{"compound": "Tm2(C2O4)3·6H2O (112)", "space_group": "No. 2", "system": "top layer 2 O, then H", "method": "r2SCAN+rVV10", "surface energy [J/m2]": 0.47}
{"compound": "Ba2GeP2 (11-1)", "space_group": "No. 14", "system": "top layer P, then Ba, from the bulk band edges", "method": "r2SCAN+rVV10", "ionization potential [eV]": 2.99}
{"compound": "2H-tungsten diselenide", "system": "O incorporated on the Se sublattice complexed with Cl incorporated on the Se sublattice (OSe–ClSe)", "method": "HSE06", "net spin moment (charge +1) [μB]": 0, "net spin moment (charge 0) [μB]": 1}
{"compound": "HfZrO4", "space_group": "Pc", "system": "Mg on Hf's site next to W on Hf's site, an ordered alloy", "method": "PBE0", "remark": "some electrons of Mg_Hf–W_Hf(-6) may be the host's own; Mg_Hf–W_Hf(-6) may not be converged; some electrons of W_Hf(-4) may be the host's own", "binding energy (positive if they attract) (Mg_Hf(-2) + W_Hf(-4) → Mg_Hf–W_Hf(-6)) [eV]": -0.89}
{"compound": "MgGeN2 (magnesium germanium nitride)", "space_group": "No. 8", "system": "interstitial N (N_i), in equilibrium with the phases into which the crystal would decompose", "method": "r2SCAN with HSE06 band edges", "formation energy with Fermi level at valence band top (charge +3) [eV]": 3.29, "formation energy with Fermi level at valence band top (charge +2) [eV]": 2.72, "formation energy with Fermi level at valence band top (charge +1) [eV]": 2.98, "formation energy with Fermi level at valence band top (charge 0) [eV]": 3.88, "formation energy with Fermi level at valence band top (charge -1) [eV]": 5.81}
{"compound": "Ba4Ir3O10", "space_group": "P21/c", "system": "(010) surface, ending in O over IrO2", "method": "r2SCAN", "outer atoms move out from slab middle (O) [Å]": -0.02}
{"compound": "Pr2Mn3Sb4S12", "space_group": "P-1", "system": "(01-1) surface, ending in S over Sb and, on the other side, ending in S over S", "method": "r2SCAN", "mean surface energy [J/m²]": 0.37, "empty surface states below conduction bottom [eV]": 0.94, "mean tensile surface stress averaged over directions [N/m]": 0.5}
{"compound": "MgSn(BO3)2", "space_group": "No. 148", "system": "self-trapped electron polaron", "method": "r2SCAN", "trapping energy [eV]": 0.64, "level below conduction band [eV]": 2.19, "distortion energy [eV]": 1.55, "hopping barrier [eV]": 0.53}